Calculated properties

Cs₂LiFeCl₆, thin (110)-oriented layer, approx. thickness 14 Å, I instead of the outermost Cl
functional: DFT (LDA)
remark: doubtful
work function: 5.45 eV

zinc-blende BeS (space group F-43m), Sb_S, 1 of 27 replaced
functional: DFT (LDA)
remark: doubtful: the moment doesn't fit the electron count, so bands are partly filled on this k-mesh
net μ_spin per cell: 0.704 μB
largest on-site spin moment: 0.157 μB

GeP (space group P-3m1), free-standing 2D crystal, 3 monolayers
functional: rev-vdW-DF2
work function: 4.81 eV

Co3Si (space group I4/mcm)
functional: DFT-PBEsol
lattice parameter a: 4.765 Å
c: 7.243 Å

Y3RuNi2 (space group P4/mmm)
functional: MACE-MPA-0 (machine-learned potential)
remark: without LO-TO splitting
highest-frequency Γ mode without LO–TO splitting: 179 cm^-1

In4PAs3 (space group Cm), (010) surface, 10.7 Å film
functional: rMS-RPBEl
ionization potential (IP): 4.86 eV

Fe₆Co, thin (11-20)-oriented layer, ~10 Å slab cut parallel to {321} of the cubic parent structure, with Ru occupying the outermost Fe sites
functional: DFT-HSE06
magnetization M: 2.51 Bohr magnetons per atom

Ti₄SnBiN₂ (space group P-6m2), (11-20) slab, thickness t = 6.4 Å
functional: HSE12
theoretical band gap: 0.00 eV

SrCa₃Ru₂Ga₂ (space group Cm)
functional: HSE03
density of electronic states g(E) within roughly 0.4 eV on either side of the Fermi level: 0.585 states/eV per atom
mixing energy relative to Sr₂RuGa and Ca₂RuGa in the R3m structure: 1.759 meV atom⁻¹

CsRbPb₂Bi₂ (space group Imm2), (010) slab, thickness t = 7.0 Å
functional: DFT-PBEsol
ionization potential (IP): 3.56 eV

BaSr2Cu (space group R3m), neutral Cu vacancy, 28-atom cell, from the pure elements
functional: PET-MAD-S 1.6 (machine-learned potential)
energy of formation: -0.24 eV

scheelite-type EuMoO₄
functional: DFT-HSE06
theoretical band gap: 0.70 eV

PbO₂ (space group Pnma), (100) slab, thickness t = 12.2 Å
functional: MACE-MPA-0 (machine-learned potential)
specific surface energy: 0.51 J/m^2

Hf₂WTiC₄ (space group R3m), O_C (next to 3 Hf and 3 W), 1 of 16 replaced
functional: DFT-PBEsol
density of electronic states g(E) within roughly 0.4 eV on either side of the Fermi level: 0.214 states/eV per atom

MnGe (space group P6/mmm), (10-10) slab, thickness t = 15.9 Å
functional: optB86b-vdW
density of electronic states g(E) within roughly 0.2 eV on either side of the Fermi level: 0.615 states/eV per atom
electron spin polarization in an energy window around EF: -4.79 %
largest on-site spin moment: 2.335 μB

CaCuBi (space group P6₃mc), (10-10) slab, thickness t = 4.0 Å
functional: DFT-r2SCAN
ionization potential (IP): 3.41 eV